Computed values

amorphous In-Zn mixed oxide with a molar In-to-Zn ratio of 2:1, O atom (neighbours In at 2.12 Å (which has 6 O), In at 2.14 Å (3 O), Zn at 2.15 Å (4 O), In at 2.20 Å (5 O); 2.47 Å from the defect) at an O vacancy holding one H (charge 0; as H on metal; the missing O was bonded to 3 In; nearest metals In at 2.0 Å, In at 2.0 Å, In at 2.7 Å, In at 3.4 Å and In at 3.5 Å) by HSE06 on r2SCAN geometries (remark: a learned potential made the glass; it may ionize in a larger cell; this form is never the stable one in HSE06) -> net s spin on the atom (in its PAW sphere) 0.004 electrons, net p spin on the atom (in its PAW sphere) 0.037 electrons
amorphous multicomponent oxide with In, Ga and Zn cations in a mole ratio of 2:1:3, Zn atom (neighbours O at 1.91, 1.97, 1.97 and 2.07 Å; nearest metal Zn at 2.78 Å; 2.85 Å from the defect) at interstitial H (charge 0; as H on metal; nearest metals Zn at 1.7 Å, In at 2.0 Å, Zn at 2.8 Å, Zn at 2.9 Å and Zn at 3.0 Å) by r2SCAN meta-GGA (remark: a learned potential made the glass; the structure isn't a minimum in HSE06; this form is never the stable one in HSE06) -> net s spin on the atom (in its PAW sphere) -0.001 electrons, net p spin on the atom (in its PAW sphere) -0.001 electrons, net d spin on the atom (in its PAW sphere) 0.001 electrons
amorphous In-Zn mixed oxide with a molar In-to-Zn ratio of 1:2, O atom (neighbours Zn at 1.93 Å (which has 5 O), Zn at 2.00 Å (4 O), Zn at 2.03 Å (4 O), In at 2.18 Å (4 O); 3.02 Å from the defect) at an O vacancy (charge +1; the missing O was bonded to 1 In and 2 Zn; nearest metals Zn at 1.9 Å, In at 2.0 Å, Zn at 2.9 Å, Zn at 3.3 Å and Zn at 3.4 Å) by r2SCAN meta-GGA (remark: a learned potential made the glass; it may ionize in a larger cell; this form is never the stable one in HSE06) -> net s spin on the atom (in its PAW sphere) 0.007 electrons, net p spin on the atom (in its PAW sphere) 0.065 electrons
amorphous multicomponent oxide with In, Ga and Zn cations in a mole ratio of 3:1:1, O atom (neighbours In at 2.11 Å (which has 6 O), In at 2.13 Å (4 O), In at 2.26 Å (5 O); 2.68 Å from the defect) at an O vacancy (charge +1; the missing O was bonded to 3 In; nearest metals In at 2.1 Å, In at 2.1 Å, In at 2.1 Å, Ga at 3.5 Å and In at 3.8 Å) by LAK on r2SCAN geometries (remark: a learned potential made the glass; this form is never the stable one in HSE06) -> net s spin on the atom (in its PAW sphere) 0.009 electrons, net p spin on the atom (in its PAW sphere) 0.079 electrons
amorphous In-Ga mixed oxide with a molar In-to-Ga ratio of 2:1, In atom (neighbours O at 2.09, 2.10, 2.10, 2.18 and 2.24 Å; nearest metal Ga at 3.06 Å; 2.33 Å from the defect) at an O vacancy (charge +1; the missing O was bonded to 3 In; nearest metals In at 1.9 Å, In at 2.1 Å, In at 2.3 Å, In at 3.4 Å and In at 3.4 Å) by r2SCAN meta-GGA (remark: a learned potential made the glass; this form is never the stable one in HSE06) -> net s spin on the atom (in its PAW sphere) 0.003 electrons, net p spin on the atom (in its PAW sphere) 0.000 electrons, net d spin on the atom (in its PAW sphere) 0.001 electrons
amorphous Ga-Zn mixed oxide with a molar Ga-to-Zn ratio of 1:1, Ga atom (neighbours O at 1.81, 1.84 and 1.85 Å; nearest metal Ga at 3.03 Å; 1.92 Å from the defect) at an O vacancy (charge +1; the missing O was bonded to 2 Ga and 1 Zn; nearest metals Ga at 1.9 Å, Ga at 1.9 Å, Ga at 3.5 Å, Ga at 3.6 Å and Zn at 3.6 Å) by LAK on r2SCAN geometries (remark: a learned potential made the glass; the structure isn't a minimum in HSE06; this form is never the stable one in HSE06) -> net s spin on the atom (in its PAW sphere) 0.029 electrons, net p spin on the atom (in its PAW sphere) 0.048 electrons, net d spin on the atom (in its PAW sphere) 0.013 electrons
amorphous Ga-Zn oxide (Ga:Zn = 5:1), Ga atom (neighbours O at 1.82, 1.91 and 1.96 Å; nearest metal Ga at 3.10 Å; 2.02 Å from the defect) with the most spin in its sphere at an O vacancy holding one H (charge 0; as H on metal; the missing O was bonded to 3 Ga; nearest metals Ga at 1.8 Å, Ga at 2.0 Å, Ga at 2.1 Å, Ga at 3.2 Å and Ga at 3.4 Å) by r2SCAN meta-GGA (remark: a learned potential made the glass; it may ionize in a larger cell; this form is never the stable one in HSE06) -> net s spin on the atom (in its PAW sphere) 0.217 electrons, net p spin on the atom (in its PAW sphere) 0.111 electrons, net d spin on the atom (in its PAW sphere) -0.005 electrons
amorphous Ga2O3, Ga atom (neighbours O at 1.92, 1.92, 1.97 and 1.99 Å; nearest metal Ga at 2.95 Å; 1.7 Å from the defect) with the most spin in its sphere at an O vacancy (charge +1; the missing O was bonded to 3 Ga; nearest metals Ga at 1.7 Å, Ga at 1.9 Å, Ga at 2.0 Å, Ga at 3.1 Å and Ga at 3.4 Å) by r2SCAN meta-GGA (remark: a learned potential made the glass; this form is never the stable one in HSE06) -> net s spin on the atom (in its PAW sphere) 0.101 electrons, net p spin on the atom (in its PAW sphere) 0.075 electrons, net d spin on the atom (in its PAW sphere) 0.010 electrons
a-InGaZnO4 at a low density of 5.24 g/cm³, Ga atom (neighbours O at 1.82, 1.83, 1.85 and 1.89 Å; nearest metal Zn at 3.13 Å; 4.71 Å from the defect) at an O vacancy (charge +1; the missing O was bonded to 2 Ga and 1 Zn; nearest metals Ga at 1.8 Å, Zn at 2.1 Å, Ga at 2.7 Å, Zn at 3.1 Å and Zn at 3.6 Å) by r2SCAN meta-GGA (remark: a learned potential made the glass; this form is never the stable one in HSE06) -> net s spin on the atom (in its PAW sphere) 0.003 electrons, net p spin on the atom (in its PAW sphere) 0.003 electrons, net d spin on the atom (in its PAW sphere) 0.001 electrons
amorphous multicomponent oxide with In, Ga and Zn cations in a mole ratio of 3:1:2, O atom (neighbours Ga at 1.89 Å (which has 4 O), In at 2.19 Å (4 O), In at 2.20 Å (6 O), In at 2.57 Å (5 O); 3.39 Å from the defect) at an O vacancy (charge +1; the missing O was bonded to 1 In, 1 Ga and 2 Zn; nearest metals Ga at 1.8 Å, In at 2.0 Å, Zn at 2.6 Å, Zn at 2.8 Å and Zn at 2.9 Å) by r2SCAN meta-GGA (remark: a learned potential made the glass; the structure isn't a minimum in HSE06; this form is never the stable one in HSE06) -> net s spin on the atom (in its PAW sphere) 0.005 electrons, net p spin on the atom (in its PAW sphere) 0.061 electrons
amorphous multicomponent oxide with In, Ga and Zn cations in a mole ratio of 1:4:1, Zn atom (neighbours O at 1.90, 1.96, 1.98, 2.11 and 2.30 Å; nearest metal Ga at 2.70 Å; 5.19 Å from the defect) at an O vacancy (charge +1; the missing O was bonded to 1 In, 1 Ga and 1 Zn; nearest metals Ga at 1.7 Å, In at 2.0 Å, Zn at 2.5 Å, Ga at 3.2 Å and Ga at 3.5 Å) by LAK on r2SCAN geometries (remark: a learned potential made the glass; this form is never the stable one in HSE06) -> net s spin on the atom (in its PAW sphere) 0.002 electrons, net p spin on the atom (in its PAW sphere) 0.002 electrons, net d spin on the atom (in its PAW sphere) 0.003 electrons
amorphous multicomponent oxide with In, Ga and Zn cations in a mole ratio of 1:3:6, Zn atom (neighbours O at 1.85, 1.88 and 1.92 Å; nearest metal Zn at 2.89 Å; 4.51 Å from the defect) at an O vacancy (charge +1; the missing O was bonded to 2 Ga and 1 Zn; nearest metals Ga at 1.7 Å, Ga at 1.7 Å, Zn at 2.0 Å, Zn at 3.1 Å and Zn at 3.5 Å) by LAK on r2SCAN geometries (remark: a learned potential made the glass; this form is never the stable one in HSE06) -> net s spin on the atom (in its PAW sphere) 0.003 electrons, net p spin on the atom (in its PAW sphere) 0.003 electrons, net d spin on the atom (in its PAW sphere) 0.001 electrons
amorphous Ga-Zn mixed oxide with a molar Ga-to-Zn ratio of 1:5, O atom (neighbours Zn at 1.94 Å (which has 3 O), Zn at 1.98 Å (4 O), Zn at 2.01 Å (4 O), Zn at 2.04 Å (4 O); 2.43 Å from the defect) at an O vacancy holding two H (charge +1; as two H on metals; the missing O was bonded to 2 Ga and 1 Zn; nearest metals Ga at 1.7 Å, Zn at 1.8 Å, Ga at 2.9 Å, Zn at 3.5 Å and Zn at 3.5 Å) by r2SCAN meta-GGA (remark: a learned potential made the glass; this form is never the stable one in HSE06) -> net s spin on the atom (in its PAW sphere) 0.005 electrons, net p spin on the atom (in its PAW sphere) 0.110 electrons
amorphous multicomponent oxide with In, Ga and Zn cations in a mole ratio of 2:1:1, In atom (neighbours O at 2.05, 2.06, 2.07, 2.12 and 2.48 Å; nearest metal Ga at 3.09 Å; 2.77 Å from the defect) at interstitial H (charge 0; as H on metal; nearest metals Zn at 1.7 Å, In at 2.1 Å, Zn at 2.6 Å, In at 2.8 Å and In at 3.0 Å) by HSE06 on r2SCAN geometries (remark: a learned potential made the glass; the structure isn't a minimum in HSE06; this form is never the stable one in HSE06) -> net s spin on the atom (in its PAW sphere) -0.002 electrons, net p spin on the atom (in its PAW sphere) -0.002 electrons, net d spin on the atom (in its PAW sphere) -0.001 electrons
amorphous multicomponent oxide with In, Ga and Zn cations in a mole ratio of 1:3:2, H atom (neighbours Zn at 1.94 Å (which has 4 O), In at 2.17 Å (5 O); nearest O at 2.21 and 2.25 Å) with the most spin in its sphere at interstitial H (charge 0; as H on metal; nearest metals Zn at 1.9 Å, In at 2.2 Å, Ga at 2.2 Å, Ga at 3.1 Å and Ga at 3.3 Å) by LAK on r2SCAN geometries (remark: a learned potential made the glass; the structure isn't a minimum in HSE06; this form is never the stable one in HSE06) -> net s spin on the atom (in its PAW sphere) 0.265 electrons
amorphous In-Zn oxide (In:Zn = 1:3), Zn atom (neighbours O at 1.90, 1.91 and 1.99 Å; H at 1.70 Å; nearest metal Zn at 2.78 Å; 1.7 Å from the defect) at an O vacancy holding two H (charge +1; as two H on metals; the missing O was bonded to 2 In and 2 Zn; nearest metals Zn at 1.8 Å, Zn at 2.4 Å, In at 2.5 Å, In at 2.6 Å and Zn at 2.7 Å) by r2SCAN meta-GGA (remark: a learned potential made the glass; the structure isn't a minimum in HSE06; this form is never the stable one in HSE06) -> net s spin on the atom (in its PAW sphere) -0.012 electrons, net p spin on the atom (in its PAW sphere) 0.011 electrons, net d spin on the atom (in its PAW sphere) 0.077 electrons